Task: estimate the B3LYP-D4/C-PCM with 12 explicit outer waters result for [NiCl4(H2O)2]⁻(aq) (S = 1/2 state in an octahedral environment).
Answer: mean bond length from Ni to Cl 2.284 Å, mean bond length from Ni to water 2.169 Å, number of hydrogen bonds donated to the outer waters 3 and number of hydrogen bonds accepted from the outer waters 5